Calculated properties

Within DFT (PBEsol), ScTiZr6Cu4 (I4mm) is found to have a density of states N(E) averaged over approximately E$_F$ ± 0.4 eV of 0.739 states/eV per atom.
TiMoGeC$_3$ (P3m1, trigonal) (in the TiMoSiC$_3$ lattice) was studied in DFT (r2SCAN), where its density of states N(E) averaged over approximately E$_F$ ± 0.4 eV equals 0.162 states/eV per atom.
Within mBEEF, HfTi2S3 (P-62c) is found to have a density of states N(E) averaged over approximately E$_F$ ± 0.4 eV of 0.211 states/eV per atom and a mixing enthalpy with respect to P-6m2 TiS and P-6m2 HfS of 7.380 meV/atom.
La$_2$Co$_4$SbAs$_3$ (Amm2, orthorhombic) was studied in DFT (PBEsol), where its density of states N(E) averaged over approximately E$_F$ ± 0.4 eV equals 0.707 states/eV per atom, its spin polarization near E$_F$ equals -21.42 %, its Voigt–Reuss–Hill shear modulus equals 62.78 GPa, its aggregate Young's modulus Y (VRH) equals 159.3 GPa, its highest phonon frequency at q = 0 for the cell used in the calculation equals 276.6 1/cm and its maximum local spin moment equals 0.797 μ_B.